{"formula": "CuCoFe₂", "sg": "P4/mmm, #123", "xc": "PET-OMat-S (machine-learned potential)", "relative energy vs. Pmmm ordering [meV atom⁻¹]": -8.887}